First-principles data

PBEsol run on In2Bi in P-6m2, neutral In vacancy (11-fold site), 27-atom cell finished: density of states N(E) averaged over approximately EF ± 0.4 eV = 0.486 states/eV per atom
LAK run on Mo4FeCoB4 in P4/m finished: density of states N(E) averaged over approximately EF ± 0.4 eV = 0.487 states/eV per atom, spin polarization ratio near the Fermi energy = 3.33 %, largest local magnetic moment (spin contribution) = 2.621 Bohr magnetons
PBEsol run on δ-MoN in P63mc, neutral N vacancy (site 2 of 2), 32-atom cell finished: density of states N(E) averaged over approximately EF ± 0.4 eV = 0.427 states/eV per atom
LDA run on InB2PAs2 in P3m1 finished: density of states N(E) averaged over approximately EF ± 0.4 eV = 0.110 states/eV per atom
PBEsol run on Hf2Ti6CN7 in I4/mmm, neutral vacant N site (Va_N) (site 1 of 3), 32-atom simulation cell finished: density of states N(E) averaged over approximately EF ± 0.4 eV = 0.382 states/eV per atom
LDA run on Hf2MoWO10 in Cm, Nb atom occupying a Hf lattice site (Nb_Hf) (site 2 of 2), 1 in every 4 substituted finished: density of states N(E) averaged over approximately EF ± 0.4 eV = 0.055 states/eV per atom
LDA run on ScVS2Se2 in P3m1, neutral S-on-Se antisite (next to 3 Sc), 24-atom cell finished: density of states N(E) averaged over approximately EF ± 0.4 eV = 0.568 states/eV per atom, spin polarization ratio near the Fermi energy = -9.39 %, net spin magnetization integrated over the cell = 3.351 Bohr magnetons, largest local magnetic moment (spin contribution) = 1.017 Bohr magnetons
r²SCAN run on ZrTi3Si4 in Pm, Al atom occupying a Si lattice site (Al_Si) (site 1 of 4), 12.5% Al doping finished: density of states N(E) averaged over approximately EF ± 0.4 eV = 0.397 states/eV per atom